First-principles data

Q: What does r2SCAN+rVV10 give for the (011) facet of AgYSrSe₃ (space group Cmcm) (terminated by Ag over Se)?
A: The outer atoms move out from slab middle (Ag) is -0.08 Å.